Calculated properties

## Hf4Pd in I4/mmm
OFR2 results
density of electronic states g(E) within roughly 0.4 eV on either side of the Fermi level: 1.003 states/eV per atom

## Hg₂CuBS₄ in #82
HSE06 results
median of the optical transition energies: 5.318 eV

## GaAlIr₂Fe₂Hf₂ in #115, (1,1) superlattice
PET-OMat-S (machine-learned potential) results
formation energy: -0.65 eV per atom

## RuNb₅SiGe in #115, (2,2) superlattice
MS-B86bl results
remark: doubtful: it includes the strain energy of another functional's geometry
formation energy: -0.45 eV per atom

## IrRuLaAsSi in #99, (1,1) superlattice
r²SCAN+rVV10 results
formation energy: -0.96 eV per atom

## Y₂Sr₂O₄IBr in #99, (1,1) superlattice
vdW-DF2 results
harmonic mean of the directional hole effective masses: 2.740 mₑ

## Hg₂CuBSe₂S₂ in #5, (1,1) superlattice
SOGGA11-X results
optical reflectance for 589 nm light: 23.09 %
index of refraction at 589 nm: 2.850
absorption index k at 589 nm: 0.000
index of refraction at 193 nm: 2.612
absorption index k at 193 nm: 1.181

## IrGa2 in C2/m
BLYP results
remark: doubtful: it includes the strain energy of another functional's geometry
formation energy: -0.27 eV per atom